Simulation summary

ordered Sn0.0625Si0.4375Ge0.5 in P-42m, No. 111, neutral Si vacancy (VSi) (site 2 of 4), 32-atom cell, from the pure elements | DFT-PBEsol | E_f 2.6 eV
Zr3TaN2 in Cmcm, neutral O interstitial, 24-atom cell, from the pure elements | DFT-PBEsol | E_f -4.4 eV
In2SeS, neutral Se vacancy in a sheet, 32-atom cell, from the pure elements | DFT-r2SCAN | E_f 2.5 eV
SnSTe in I4_1md, No. 109, neutral S vacancy (VS), 24-atom cell, from the pure elements | DFT-r2SCAN (remark: doubtful: the cells may differ in a second way, such as a distortion that only some of them made, so their differences needn't come from the stated change) | E_f 1.1 eV
FeBiO4 in I41md, neutral Bi vacancy, 36-atom cell, from the pure elements | r2SCAN+rVV10 (remark: doubtful: it includes the strain energy of another functional's geometry) | E_f 6.0 eV
Cs4AuBr3 in Cmmm, No. 65, neutral Br vacancy (VBr) (site 2 of 2), 32-atom cell, from the pure elements | r2SCAN+D3(BJ)-ATM | E_f 4.5 eV
ordered In0.75Al0.25As in Pm, No. 6, neutral As vacancy (VAs) (site 2 of 8), 32-atom cell, from the pure elements | DFT-r2SCAN (remark: doubtful: it includes the strain energy of another functional's geometry) | E_f 2.4 eV
ordered Sb2S0.5Te2.5, neutral antisite S on the Sb sublattice (SSb) (site 3 of 4) in a sheet, 20-atom cell, from the pure elements | rev-vdW-DF2 (remark: doubtful: it includes the strain energy of another functional's geometry) | E_f 1.0 eV
SrRh4Ga6 in P-6m2, No. 187, neutral Ga vacancy (VGa) (5-fold site), 33-atom cell, from the pure elements | MACE-MPA-0 (machine-learned potential) | E_f 2.1 eV
KBiSe2 in R3m, neutral Bi vacancy, 28-atom cell, from the pure elements | DFT-r2SCAN | E_f 4.5 eV
Zr6AlO in R-3, neutral O vacancy, 32-atom cell, from the pure elements | DFT-PBEsol | E_f 5.6 eV
MgCd2ZnSe4 in P-42m, neutral Zn vacancy, 32-atom cell, from the pure elements | mBEEF (remark: doubtful: it includes the strain energy of another functional's geometry) | E_f 4.0 eV